Crystal  Case  Method  Remark  Energy relative to the main interface site (as an interstitial, in the interior of Si) [eV]  Energy relative to the main interface site (as an interstitial, in the interface) [eV]  Energy relative to the main interface site (as an interstitial, in the interior of TiN) [eV]
interstitial O at the TiN(001)/Si(001) interface  areal density 1.35 × 10¹⁴ cm⁻²  r²SCAN  the contact is strongly strained; an idealized interface; this method failed its lab check  1.64  0.00  5.66